DFT results

Q: What does r2SCAN on r2SCAN+rVV10 geometries give for an N atom (bonded to 2 C, and to Zn of the surface) of intact adsorbed pyridine on bare amorphous InGaZnO4 substrate (coverage 0.86 × 10¹⁴ cm⁻²) (remark: one small patch, and a learned potential made the glass)?
A: The initial-state Bader charge of N (no core hole) is -1.35 e, the QTAIM charge of N in the presence of the core hole, including the hole's charge is -1.22 e and the screening electrons gained by the adsorbate with the core hole (Bader count, which overstates charge transfer) is 0.19.

Task: estimate the HSE06 result for a substitutional Pt impurity at the Al site in AlN (aluminium nitride) (ground-state configuration in each charge state) (remark: not checked against measurements).
Answer: minimum principal component of the elastic dipole tensor, charge state +1, Fermi level at the valence band maximum (positive for expansion) 5.9 eV, second-largest principal value of the elastic dipole tensor P_ij at q = +1 with the Fermi level at the valence band edge (positive sign for expansion) 7.9 eV and highest principal component of the elastic dipole tensor, P_max (charge state +1, Fermi level at the valence band maximum, positive for expansion of the host) 7.9 eV

Task: estimate the r2SCAN result for interstitial H next to interstitial O in α-quartz SiO2 (P3221) (net spin 0 μB at charge +1 and 1 μB at charge 0, in a metastable form at charge 0) (remark: a lower electronic state was found; one vibration describes it poorly; such values missed their lab check).
Answer: Huang-Rhys parameter for charge state +1, from the relaxed geometry of charge state 0 49, effective mode energy in charge state +1, one-dimensional +1/0 configuration coordinate 42 meV, Huang-Rhys parameter for charge state 0, from the relaxed geometry of charge state +1 120 and effective mode energy in charge state 0, one-dimensional +1/0 configuration coordinate 37 meV

Task: estimate the r2SCAN+rVV10 result for SrTiO3 (perovskite, 4 f.u.) with Al-for-Ti substitution (×2) and O vacancy (×1) (most favorable arrangement found, cell and ions relaxed, space group P4/mmm, referred to pseudo-cubic axes a ≤ b ≤ c) (remark: not checked against measurements).
Answer: a-axis lattice constant 3.809 Å, unit-cell dimension b 3.809 Å, c-axis length 3.894 Å, cell volume per formula unit 56.51 Å3 and avg. ∠M–X–M (X = anion linking MX₆ octahedra) 171.7 degrees

Task: estimate the harmonic transition-state theory on optB88-vdW//rev-vdW-DF2 result for the bond scission of adsorbed SiI2(CH3)2 that gives SiI(CH3)2* and I* on molybdenum (110) (remark: the same calculation in rev-vdW-DF2 missed its lab check on barriers; it probably has a faster way to split; further bonds break past the saddle).
Answer: 200 °C forward rate constant, log10(k/s⁻¹) 12.3, 300 °C forward rate constant, log10(k/s⁻¹) 12.3, 400 °C forward rate constant, log10(k/s⁻¹) 12.4, log10 of the reverse reaction rate per site in s⁻¹ at unit coverages and 300 °C 7.6 and log10 γ at 300 °C, γ = reaction probability per gas-surface collision 0.0

Task: estimate the r2SCAN with HSE06 band edges + a hydrogenic model with r2SCAN's band mass result for a substitutional Te impurity at the As site in GaAs (gallium(III) arsenide) (under the most favourable growth conditions for the dopant, Δμ_Te = -0.89 eV and Δμ_As = -0.9 eV relative to the elemental phases) (remark: not checked against measurements).
Answer: formation energy in the 0 charge state with the Fermi level at the valence band maximum 1.14 eV

Q: What does RPBE//rev-vdW-DF2 give for Mo(NH2)I4 adsorbed on Mo/N-terminated β-Mo2N(001) (remark: the same calculation in rev-vdW-DF2 missed its lab check; some starts fell apart, so it may be short-lived)?
A: The ΔE_form (ref. Mo(s), HI(g), NH3(g), H2(g)) is -5.18 eV.

Task: estimate the r2SCAN-D4//ωB97X-D3(BJ) result for the electron-induced dipolar dissociation of gaseous GaFI into F⁻ and GaI⁺ (remark: not checked against measurements).
Answer: thermochemical threshold at 0 K 9.23 eV